Simulation summary

Formula & System & Theory & Remark & Interlayer binding energy (per interface) [meV/Å²] \\
\hline
multilayer WSe$_2$ with 5 layers in AbA–BcB–CaC–AbA–BcB registry & site order: bottom to top, uppercase = anion & r2SCAN+rVV10 & not checked against measurements & 21.88 \\